1. GaAs (gallium arsenide) (space group F4̄3m), ordered alloy with Sb on 1 of 8 As sites, neutral Ga8As7Sb cell of symmetry F-43m, in shear on (111) along [11-2], other stresses relaxed: HSE06 on r²SCAN geometries (remark: not checked against measurements; a rough estimate, from a coarse k-mesh; earlier instabilities weren't tested) ideal shear strength (estimated at r2SCAN's peak strain) 5.88 GPa
2. hydroxylated anatase TiO₂(001) at a terminal OH coverage of 4.7 nm⁻², C atom (in C4H12N2Ti; bonded to 3 H and N; one of 4 alike) of the adsorbed product of the step O-H* + O-Ti(NMe2)3* → (O)2Ti(NMe2)2* + HNMe2 (earlier: Ti(NMe2)4 binds at O-H and loses NMe2 as HNMe2), coverage 0.78 per nm²: PBEsol ΔSCF on r²SCAN+rVV10 geometries (remark: not checked against measurements; the real surface's full reconstruction is left out; the product may have lower forms) core-level C 1s binding-energy shift (relative to C bonded to 3 H and N in gaseous Ti(NMe2)4, a mean over 8 such atoms) 0.12 eV
3. diamond (carbon), N substitutional paired with a S substitutional, charge +2, spin 1/2, about C3v symmetry, nucleus: C with 4 C at 1.53 to 1.55 Å, 3.17 Å from the atom with the most spin, mean of 6 alike: PBEsol on HSE06 geometries isotropic ¹³C hyperfine coupling a 6.84 MHz, axial ¹³C hyperfine coupling b (A∥ = a + 2b) 0.81 MHz, net spin on the atom (in its Voronoi cell) 0.005 electrons
4. bare wurtzite ZnO(101̄0) surface, F atom (in F5Mo; bonded to Mo; F-Mo 1.85 Å; one of 2 alike) of reacted MoF6 (split into F5MoO (with O from the slab, on Zn) and F (on Zn)), coverage 0.75 per nm²: HSE06 ΔSCF on r²SCAN+rVV10 geometries (remark: not checked against measurements; other products may be lower; less sure, as electrons probably drifted into a level that the hole pulls down) core-level F 1s binding-energy shift (relative to F bonded to Mo in gaseous MoF6) -2.62 eV
5. loss of one H atom from adsorbed CH₃CHCH₃ to the Si/Ti-terminated Ti₅Si₃(0001) surface, leaving CH₃CHCH₂* and H*: r²SCAN+rVV10//rev-vdW-DF2 (remark: not checked against measurements; run without spin, with rev-vdW-DF2's change with spin added; the program warned about an electronic state) reaction energy (each species adsorbed separately) -0.83 eV
6. N(CH₃)₂ adlayer on Al-terminated NiAl(100), 1.0 nm² cell: rev-vdW-DF2 work function (1.0 per nm²) 3.61 eV, mean Bader charge per adsorbate (1.0 per nm²) -0.93 e, work function (2.0 per nm²) 3.16 eV, mean Bader charge per adsorbate (2.0 per nm²) -0.95 e, work function (3.0 per nm²) 2.83 eV, mean Bader charge per adsorbate (3.0 per nm²) -0.94 e
7. am-Ga₂O₃, Ga atom (bonded to 4 O; 3.51 Å from the defect) at an O vacancy (charge +2; the missing O was bonded to 4 Ga; nearest metals Ga at 2.0 Å, Ga at 2.1 Å, Ga at 2.5 Å, Ga at 2.7 Å and Ga at 3.1 Å): LAK on r²SCAN geometries (remark: such values missed their lab check; a learned potential made the glass) quadrupole coupling C_Q of ⁷¹Ga -15.8 MHz
8. a single Mg adatom on Pd(111): transition-state theory on r²SCAN+rVV10 with PBEsol's prefactor (remark: this method missed its lab check on barriers; the slab's magnetism may be an artefact) rate per path of hopping in the easiest direction (25 °C) 8.7e+10 s⁻¹